Simulation summary

With PBE, we obtain for orthorhombic TiVO4 (Cmmm, no. 65) a volume per atom of 10 Å3/atom. Calculations on rhombohedral CdTiBi2 (R-3m, no. 166) with PET-OMat-S (machine-learned potential) yield a volume per atom of 27 Å3/atom. With PBEsol, we obtain for tetragonal Ba3ZrHf2O9 (P4/mmm, no. 123) (+1% isotropic strain within the (001) plane) a volume per atom of 15 Å3/atom. Calculations on orthorhombic NbMo2WSe8 (Pmm2, no. 25) (+1.5% isotropic strain within the (010) plane) with GFN1-xTB (tight binding) yield a volume per atom of 19 Å3/atom. With PET-MAD-S 1.6 (machine-learned potential), we obtain for tetragonal ZrWTe8 (P422, no. 89) (+2.4% isotropic strain within the (001) plane) a volume per atom of 32 Å3/atom. Calculations on monoclinic HfV3C4 (C2/m, no. 12) with r2SCAN yield a volume per atom of 10 Å3/atom. Calculations on trigonal FePtCo (P3m1, no. 156) with PET-OMat-S (machine-learned potential) yield a volume per atom of 13 Å3/atom. With PBEsol, we obtain for orthorhombic BaPbZr2O6 (Pmm2, no. 25) (uniaxial [010] strain of +0.5%) a volume per atom of 15 Å3/atom.